We ran rev-vdW-DF2 on the band of the Ge-Si stretch of SiH3 bonded to Ge (one mode per cell) at the reacting site after the step SiH3CH3(g) → SiH3* + CH3* (at the two atoms of one dimer (bare Ge and bare Ge)) on otherwise H-covered Si(001)-2×1 (2.4 nm² cell) (remark: the product may have lower forms) and found that its average bond length for the stretching mode is 2.386 Å.
We ran hybrid DFT (HSE06) on a substitutional titanium impurity at the hafnium site (TiHf) in hafnium zirconate (Pc, monoclinic) (polar orthorhombic phase, Hf and Zr in alternate (001) planes, charge +2, spin 1, about C1 symmetry, nucleus: O with 2 Zr at 2.19 to 2.31 Å, 1 Ti at 2.21 Å and 1 O at 2.49 Å, with the most spin) (remark: a lower, rearranged state exists) and found that its atomic p spin population ρp (PAW sphere) is 0.688 electrons.
We ran DFT (r2SCAN) on an O atom (bonded to 4 In; 3.93 Å from the defect) at interstitial H (charge +1; as a hydroxyl; nearest metals In at 2.5 Å, In at 2.6 Å, In at 2.8 Å, In at 2.9 Å and In at 2.9 Å) in amorphous In-Ga-O with In:Ga = 3:1 (remark: not checked against measurements; a learned potential made the glass; without the cell's charged background, about 0.2 eV higher per unit of positive charge; with the core hole its sign may differ) and found that its initial-state contribution to the O 1s binding energy shift from the average over O atoms in the defect-free film is 0.28 eV and its O 1s binding energy shift without final-state effects, relative to the same atom in the absence of the defect is 0.16 eV.
We ran optB88-vdW//rev-vdW-DF2 on AlH(CH3)I(a) → Al(CH3)I(a) + H(a) on Al3Sc(111)-Al/Sc (remark: the same calculation in rev-vdW-DF2 missed its lab check) and found that its ETS − EIS, with the adsorbed reactant as initial state is 0.04 eV and its energy of the activated complex relative to the reactant in the gas phase is -1.87 eV.
When a Zn atom (neighbours O at 1.97, 1.99 and 2.05 Å; H at 1.63 Å; nearest metal Zn at 2.85 Å; 1.63 Å from the defect) at an O vacancy holding two H (charge 0; as two H on metals; the missing O was bonded to 1 In, 1 Ga and 2 Zn; nearest metals Zn at 2.0 Å, Zn at 2.0 Å, Ga at 2.5 Å, In at 2.8 Å and Zn at 3.1 Å) in non-crystalline In–Ga–Zn oxide with [In]:[Ga]:[Zn] = 2:1:2 is calculated with LAK ΔSCF on r2SCAN geometries (remark: not checked against measurements; a learned potential made the glass; includes a lasting rearrangement of the glass), the zinc 2p core-level binding energy minus its mean value in the film without defects is 0.65 eV.
When the reaction SiBr2* → SiBr* + Br* on Si-terminated hexagonal MoSi2(10-11) is calculated with harmonic transition-state theory on rev-vdW-DF2 (remark: this method missed its lab check on barriers), the 200 °C forward rate constant, log10(k/s⁻¹) is 11.0, the 300 °C forward rate constant, log10(k/s⁻¹) is 11.2, the 400 °C forward rate constant, log10(k/s⁻¹) is 11.4 and the log10 γ at 300 °C, γ = reaction probability per gas-surface collision is 0.0.
When the gas-phase dissociative electron attachment e⁻ + Ta(NtBu)Br → Ta(NtBu) + Br⁻ is calculated with PBE0-D3(BJ)//ωB97X-D3(BJ) (remark: not checked against measurements; a ground state's spin is unsure), the thermochemical reaction threshold ΔE(0 K) is 0.73 eV.
We ran binary-encounter-Bethe (BEB) theory on Hartree-Fock orbitals with an ωB97M-V threshold on gaseous MoH2F3 (name: trifluorodihydridomolybdenum) (remark: not checked against measurements; Hartree-Fock's electronic state may differ from DFT's) and found that its total electron impact ionisation cross-section at 70 eV is 7.06 Å², its total electron impact ionisation cross-section at 100 eV is 7.49 Å², its total electron impact ionisation cross-section at 200 eV is 6.77 Å², its total electron impact ionisation cross-section at 500 eV is 4.42 Å² and its total electron impact ionisation cross-section at 1000 eV is 2.80 Å².
When Ca2Pd2Ag (Immm) (r2SCAN structure, axes a < b < c) is calculated with r2SCAN + Boltzmann transport with a constant relaxation time (remark: this method missed its lab check on Hall coefficients for a constant mean free path), the ordinary Hall coefficient R0 at 295 K in a weak field parallel to a (negative for electron-like carriers) is -2.33 ×10⁻¹⁰ m³/C, the ordinary Hall coefficient for B ∥ b and ωcτ ≪ 1 at 295 K (RH < 0 for electrons) is -4.02 ×10⁻¹⁰ m³/C, the ordinary Hall resistivity per unit field ρH/B at 295 K for weak B along c (negative for electron-like conduction) is -1.25 ×10⁻¹⁰ m³/C and the ordinary ⟨RH⟩ (295 K, B → 0, orientation average) is -2.53 ×10⁻¹⁰ m³/C.
We ran RPBE//rev-vdW-DF2 on CH3CH(CH3)NCH* → CH3CH(CH3)N* + CH* on Al/Ni-terminated NiAl(110) and found that its ETS − EIS, with the adsorbed reactant as initial state is 1.16 eV.
When a substitutional molybdenum impurity at the gallium site (MoGa) in cubic gallium monoarsenide (charge -1, no free-carrier scattering, 1e20 defects/cm³) is calculated with PBEsol (partly with r2SCAN force constants) + T-matrix and Boltzmann transport (remark: the same calculation in r2SCAN missed its lab check on dopants that give free carriers; the defect's scattering is probably a little low; the change in the bonds probably reaches beyond the atoms calculated; from a small supercell, whose images affect the defect strongly; sensitive to a small gap between the defect's levels), the average rate of phonon scattering by defects at 0.5 THz is 0.017 ns⁻¹, the average rate of phonon scattering by defects at 1 THz is 0.30 ns⁻¹, the average rate of phonon scattering by defects at 1.5 THz is 5.1 ns⁻¹, the average rate of phonon scattering by defects at 2 THz is 46 ns⁻¹, the average rate of phonon scattering by defects at 3 THz is 40 ns⁻¹ and the average rate of phonon scattering by defects at 4 THz is 6.2 ns⁻¹.
When clean Ta-terminated Ta2Si(110) surface (CuAl2-type structure) (cut with its top layer 0.75 Å above the next (Si) layer, primitive surface cell) is calculated with r2SCAN + Boltzmann transport (remark: this method missed its lab check on pure metals; a lower electronic state was found but not used), the complement of the specularity parameter, 1 - p (0 for specular scattering) is 0.239, the direction-averaged (ρ − ρ_bulk)·d per surface of a thick film is 6.76 μΩ cm nm, the one surface's contribution to (ρ − ρ0)d in a thick film with current along [001] is 5.32 μΩ cm nm, the one surface's contribution to (ρ − ρ0)d in a thick film with current along [1-10] is 8.19 μΩ cm nm, the pre-relaxation diffuseness 1 - p of electron scattering (0 if perfectly specular) is 0.281 and the excess resistivity × film thickness per surface, thick-film limit, assuming completely diffuse surface scattering is 28.29 μΩ cm nm.
We ran r2SCAN + T-matrix and Boltzmann transport on palladium at a substitutional site (PdGe) in germanium-I (neutral, 1e20 defects/cm³) (remark: this method missed its lab check; the change in the bonds probably reaches beyond the atoms calculated; rough, as its electronic state depends on the k-points; rough, as an atom is too loosely held to be harmonic; rough, as its distortion may be an artifact of one k-point) and found that its κL reduction at 300 K is 70 % and its thermal resistivity increment ΔW (300 K) is 39 m K/kW.
When As on O's site in wurtzite ZnO (P63mc) (charge +1, spin 1, about C1 symmetry, nucleus: O with 4 Zn at 1.93 to 2.00 Å, 3.26 Å from the atom with the most spin, mean of 3 alike) is calculated with hybrid DFT (HSE06), the Fermi contact hyperfine coupling a_iso of ¹⁷O is -9.54 MHz, the ¹⁷O dipolar hyperfine coupling T (A∥ = a_iso + 2T) is -4.52 MHz, the CQ(¹⁷O) is -1.00 MHz, the η_EFG is 0.22, the N↑ − N↓ in the atom's Voronoi cell is 0.055 electrons and the site-projected net spin of s character (PAW sphere) is 0.003 electrons.
We ran scalar-relativistic ωB97M-V on an isolated pair of neutral Sc and As atoms (lowest electronic state found, classical scattering by the repulsive part of the potential, by centre-of-mass energy) (remark: not checked against measurements) and found that its transport cross section at 100 eV is 3.88 Å², its transport cross section at 300 eV is 2.31 Å², its transport cross section at 1000 eV is 1.14 Å² and its transport cross section at 3000 eV is 0.568 Å².
When rutile-phase TiO2 containing 2 La in place of Ti and 1 vacant O site per 8 formula units (lowest arrangement found, (110) film clamped to the lattice of SnO2, space group P1, the ideal rutile cell's axes a ≤ b, single domain at 0 K and fixed strain) is calculated with r2SCAN+rVV10 with PBEsol's Born charges and ε∞ (remark: this method missed its lab check; the rutile cell is probably only metastable; the rutile cell is partly reconstructed; functionals disagree on how polar it is; for one orientation of the dopants; r2SCAN+rVV10 missed a lab check of how strain shifts anatase's soft mode; undoped rutile TiO2 comes out much too soft), the out-of-plane induced polarization at 1 MV/cm (softer sense) is 1.33 μC/cm² and the capacitive energy density at 1 MV/cm (E ⊥ film plane, softer bias direction) is 0.67 J/cm³.
When a Cl-for-Al substitution in PdAl (P213, No. 198) is calculated with LAK + defect scattering theory (remark: not checked against measurements), the specific residual resistivity (dilute limit) is 44.7 μΩ cm per at.%.
When an O atom (bonded to 4 Zn; 2.96 Å from the defect) at an O vacancy holding one H (charge +1; as H on metal; the missing O was bonded to 4 Zn; nearest metals Zn at 2.0 Å, Zn at 2.1 Å, Zn at 2.2 Å, Zn at 2.6 Å and Zn at 3.6 Å) in amorphous In-Zn oxide (In:Zn = 1:5) is calculated with DFT (r2SCAN) (remark: such values missed their lab check; a learned potential made the glass; includes a lasting rearrangement of the glass; the sign means little, as η is near 1), the C_Q (e²qQ/h) of ¹⁷O is 2.03 MHz and the quadrupolar asymmetry is 0.92.
We ran DFT (r2SCAN) on an O atom (bonded to 3 In; 3.82 Å from the defect) at interstitial H (charge -1; as H on metal; nearest metals Ga at 1.6 Å, Zn at 2.4 Å, In at 2.7 Å, In at 3.3 Å and In at 3.3 Å) in non-crystalline In–Ga–Zn oxide with [In]:[Ga]:[Zn] = 2:1:1 (remark: such values missed their lab check; a learned potential made the glass; usually not the lowest form at this charge) and found that its C_Q (e²qQ/h) of ¹⁷O is 4.57 MHz and its quadrupolar asymmetry is 0.11.
We ran r2SCAN+rVV10 on ruthenium cluster (n = 4) on a bare GaN(10-10) substrate (unreacted with the surface) (remark: this method missed its lab check; a larger cell may hold a lower, longer shape) and found that its energy of the heaped or upright form less the flat-lying form is 0.56 eV.
We ran rev-vdW-DF2//r2SCAN+rVV10 on the reaction O-AlCl2* + H2O + H2O → O-AlCl(OH)* + HCl + H2O (co-reactant's ligand exchange; following O-H* + AlCl3 → O-AlCl2* + HCl; the grafted Al is bonded to one O and one OH of the surface) on hydroxylated α-cristobalite SiO2(101) with 4.9 single silanols per nm² (1.63 nm² cell) (remark: r2SCAN+rVV10 missed its lab check on barriers; a lower path may exist; the saddle covers only part of the step) and found that its forward reaction barrier from the adsorbed state is 1.35 eV, its TS energy vs. separated reactants is -0.19 eV, its reverse activation barrier measured from the adsorbed final state is 0.50 eV and its effective energy barrier including the desorption step (largest climb from any state to any later state) is 1.64 eV.
We ran optB88-vdW//rev-vdW-DF2 on the reaction CH2CNCH2* → CH2N* + CH2C* on Al-terminated θ-CuAl2(001) (remark: the same calculation in rev-vdW-DF2 missed its lab check; the surface itself rearranges; the barrier may be too low, as DFT didn't follow the whole path) and found that its ETS − EIS, with the adsorbed reactant as initial state is 1.29 eV.
When CCCCC on Al/Rh-terminated RhAl(110) is calculated with rev-vdW-DF2 (remark: this method missed its lab check), the energy of formation from CH4(g) and H2(g) is 9.87 eV.
We ran transition-state theory on HSE06-D3(BJ)//r2SCAN+rVV10 on the reaction O-H* + HfCl4 → O-HfCl3* + HCl at a full inhibitor layer of ethanethiol (bound by EtSH + OH* → C2H5S* + H2O; 3.3 per nm²), less one molecule per cell, on amorphous HfO2 with 6.7×10¹⁴ OH/cm² (1.19 nm² cell, gas at 10 Pa) (remark: not checked against measurements; one patch of a glass that a learned potential made; with estimated vibrations) and found that its base-10 logarithm of the per-site net rate in s⁻¹ at 150 °C, assuming no competing reactions is -6.3, its base-10 logarithm of the per-site net rate in s⁻¹ at 250 °C, assuming no competing reactions is -2.6 and its base-10 logarithm of the per-site net rate in s⁻¹ at 350 °C, assuming no competing reactions is -0.1.